Computed values

Sc+Nb co-substituted ZrO2 with the tetragonal P42/nmc structure (cation-site fractions: 12.5% Sc, 12.5% Nb), 0 GPa, Zr24Sc4Nb4O64 quasirandom supercell, single configuration; r2SCAN+rVV10; volume per cation: 33.28 Å^3
gaseous ZnMe(dmp), name: (3-dimethylaminopropyl)(methyl)zinc; ωB97X-D3(BJ); E_ZPE: 5.550 eV
a-InGaZnO4 obtained at a quenching rate of 270 K ps⁻¹, O atom (bonded to 1 Ga and 3 Zn; 2.89 Å from the defect) at an O vacancy holding two H (charge +2; as one H on metal and a hydroxyl; the missing O was bonded to 3 Zn; nearest metals Zn at 1.8 Å, Zn at 2.2 Å, Zn at 2.5 Å, Zn at 3.2 Å and In at 3.7 Å); LAK on r2SCAN geometries (remark: such values missed their lab check; a learned potential made the glass; the sign means little, as η is near 1); ¹⁷O quadrupole coupling constant (C_Q): -3.45 MHz
gaseous TaCl3(OiPr)⁻, singlet, anion of: trichloro(isopropoxo)tantalum; PBE0-D3(BJ)//ωB97X-D3(BJ); singlet–triplet electronic energy gap (ET − ES): 0.09 eV
reaction Br2* → 2 Br* on Mo/Si-terminated tetragonal MoSi2(110); RPBE//rev-vdW-DF2 (remark: no saddle, as the path falls straight to the products; a reactant or product has no intact minimum); apparent activation energy along the proposed path, relative to the reactant in the gas phase: -2.52 eV
amorphous In-Ga-Zn oxide (In:Ga:Zn = 2:2:1), Ga atom (bonded to 4 O; 2.58 Å from the defect) at interstitial H (charge -1; as a hydroxyl; nearest metals Ga at 2.6 Å, In at 2.6 Å, Ga at 2.6 Å, In at 2.7 Å and Ga at 3.1 Å); r2SCAN meta-GGA (remark: not checked against measurements; a learned potential made the glass; it may ionize in a larger cell; metals trap two of the electrons, and in HSE06 such forms are almost never as stable as charge +1; without the cell's charged background, about 0.2 eV higher per unit of positive charge; with the core hole its sign may differ); initial-state Ga 1s binding energy relative to the average for gallium in the defect-free film: 0.86 eV; initial-state Ga 1s core-level binding energy shift relative to the same atom in the defect-free structure: 0.62 eV
bare Mo(110), C atom (in C5H5; bonded to H and 2 C, and to 2 Mo of the surface; one of 4 alike) of the adsorbed product of the step RuCp2 → Ru(C5H5)* + C5H5*, coverage 0.89 per nm²; RPBE ΔSCF on r2SCAN+rVV10 geometries (remark: its lab check passed, but had no case like this; the product may have lower forms); BE(C 1s) relative to the Fermi edge with single-line experimental calibration: 284.27 eV
Σ77 (645)[11-2] symmetric tilt grain boundary in fcc Ir; PBEsol+SOC + Landauer transport (remark: the same calculation in r2SCAN missed its lab check); Sharvin-corrected specific resistance: 0.523 fΩ m²; R̄: 49.1 %; G/A (Landauer): 0.9376 ×10¹⁵ S/m²
bare α-Al2O3(0001), reaction SiMe3(NMe2) → SiMe3* + NMe2* (dissociative adsorption), 1.37 nm² cell; rev-vdW-DF2//r2SCAN+rVV10 (remark: r2SCAN+rVV10 missed its lab check on barriers); Ea (relative to the adsorbed state): 1.72 eV; ΔE‡ measured from the infinitely separated reactants: -0.42 eV; reverse reaction barrier: 0.73 eV
H-terminated Si(001)-(2×1) with one subsurface Sn atom directly below the reaction site, reaction H* + H* → H2(g) (recombinative desorption) at the two atoms of one dimer (Si-H and Si-H), periodic surface cell, 2.36 nm²; RPBE//r2SCAN+rVV10 (remark: not checked against measurements); ΔE_rxn (separated products): 1.74 eV; ΔEr to the adsorbed product state, prior to desorption: 1.76 eV; energy cost of desorbing the gaseous product from the surface: -0.01 eV
substitutional Rh on the Ta site in amorphous Ru50Ta50, arithmetic mean over sites; PBEsol on r2SCAN geometries (remark: not checked against measurements; a learned potential made the glass; only 2 sites gave a value); E_sub with μ_Rh and μ_Ta set to the bulk elements: -0.05 eV
a-Ga-Zn-O (cation ratio Ga:Zn = 1:5), O atom (bonded to 1 Ga and 3 Zn; 3.12 Å from the defect) at interstitial H (charge -1; as H on metal; nearest metals Zn at 1.6 Å, Zn at 1.7 Å, Zn at 2.2 Å, Zn at 2.8 Å and Zn at 3.2 Å); r2SCAN meta-GGA (remark: such values missed their lab check; a learned potential made the glass; usually not the lowest form at this charge; includes a lasting rearrangement of the glass); ¹⁷O quadrupole coupling constant (C_Q): 1.33 MHz; quadrupole asymmetry parameter η: 0.77
PhSH adsorbed on bare RuO2(110), coverage 0.85 per nm², intact; r2SCAN+rVV10 (remark: the slab's magnetism is unchecked; the slab's magnetism is probably much exaggerated; at best metastable, as a reacted form is lower in r2SCAN+rVV10); shortest interfacial S-Ru bond, adsorbate S to substrate Ru: 2.46 Å; length of the shortest S-H···O H-bond, measured from the adsorbate H atom to the acceptor: 1.99 Å; maximum adsorption-induced S–H bond length change: 0.026 Å; maximum adsorption-induced S–C bond length change: 0.013 Å; largest-magnitude change in C-C bond length on adsorption (signed): 0.010 Å
otherwise chlorine-terminated Si(001)-2×1 surface, reaction SiH3Cl(g) → SiH3* + Cl* (dissociative adsorption) at the two atoms of one dimer (bare Si and bare Si), slab area 2.36 nm² per cell; HSE06-D3(BJ)//r2SCAN+rVV10 with a ωB97M-V cluster correction (remark: not checked against measurements); E(pre-reaction complex) − E(surface) − E(gas-phase reactant): -0.81 eV; reaction energy relative to the separated reactants: -2.45 eV
PH3 adsorbed on the clean In0.5Ga0.5As(110) surface, adsorbed without dissociation, 0.69/nm²; rev-vdW-DF2//r2SCAN+rVV10 (remark: the same calculation in r2SCAN+rVV10 missed its lab check; the alloy is an ordered stand-in); energy of adsorption, negative when adsorption is favorable: -0.63 eV
O solutes at the symmetric Σ3 (111)[1-10] tilt boundary in bcc W, 1.44 solute atoms/nm²; GGA-PBEsol (remark: the same calculation in r2SCAN missed its lab check); strongest-binding-site segregation energy, relative to the most stable site in bulk W (negative if bound): -3.15 eV
zinc-blende InP [F-43m], Te on P's site; HSE06 hybrid DFT (remark: this method missed its lab check); upper limit of the stable charge-state range: 1 e; lowest charge state that is stable: 0.00 e
dissociation of adsorbed SiI2CH2CHCH2 into adsorbed SiICH2CHCH2 and I on the Ni/Si-terminated NiSi(111) surface; harmonic transition-state theory on RPBE//rev-vdW-DF2; log10 k_fwd (s⁻¹) at 200 °C: 11.7; log10 k_fwd (s⁻¹) at 300 °C: 11.9; log10 k_fwd (s⁻¹) at 400 °C: 12.0
ferroelectric orthorhombic hafnium oxide, Al_Hf, charge +1, spin 1, about C1 symmetry, nucleus: Al with 6 O at 1.92 to 2.02 Å, part of the defect, 1.96 Å from the atom with the most spin; DD-PBE0 on HSE06 geometries (remark: a lower, rearranged state exists; the electron may be partly the host's own; the isotropic part lacks core polarization); isotropic component of the aluminum-27 hyperfine interaction: -20.2 MHz; ²⁷Al anisotropic hyperfine constant b (A∥ = a + 2b): -0.42 MHz
H2O2 on amorphous SiO2 with 4.1 OH/nm², adsorbed without dissociation, 0.69/nm²; r2SCAN+rVV10 (remark: one small patch, and a learned potential made the glass; the surface is metastable, as it has a lower form); surface distortion energy: 0.07 eV; adsorbate deformation energy: 0.02 eV; E_int between the deformed adsorbate and surface: -0.90 eV; nonlocal correlation contribution to the adsorption energy (dispersion): -0.16 eV; change in zero-point vibrational energy on adsorption: 0.07 eV; harmonic wavenumber of the highest-frequency adsorbate mode: 3699 1/cm
bare Rh(111), surface Rh atom (bonded to 9 Rh, and to O of the adsorbate; 0.1 Å above the adsorbate-free surface's top heavy atom; one of 6 alike) beside the adsorbed product of the step O2 → O* + O* (O2 dissociates at its O-O bond), coverage 1.01 per nm²; PBEsol ΔSCF on r2SCAN+rVV10 geometries (remark: the product may have lower forms); BE(Rh 3d5/2) relative to the Fermi edge with single-line experimental calibration: 307.13 eV; rhodium 3d5/2 core-electron binding energy shift (ΔCEBE) from the same level in the substrate: -0.09 eV
gaseous CH3CHFCH3, name: 2-fluoropropane; binary-encounter-Bethe (BEB) theory on Hartree-Fock orbitals with an ωB97M-V threshold (remark: not checked against measurements; its ionization threshold is unsure); total electron ionization cross section at 12 eV: 0.0143 Å²; total electron ionization cross section at 15 eV: 0.364 Å²; total electron ionization cross section at 20 eV: 1.94 Å²; total electron ionization cross section at 30 eV: 4.77 Å²; total electron ionization cross section at 50 eV: 7.53 Å²; total electron ionization cross section at 70 eV: 8.37 Å²
free-standing monolayer 2H-MoS2; G₀W₀@r2SCAN; calculated bandgap: 2.49 eV
clean Ru(0001), reaction Hf(NMe2)4 → Hf(NMe2)3* + NMe2* (Hf(NMe2)4 = tetrakis(dimethylamido)hafnium), simulation cell cross-section 1.01 nm²; r2SCAN+rVV10 (remark: not checked against measurements); ΔE_rxn (separated reactants → adsorbed products): -3.94 eV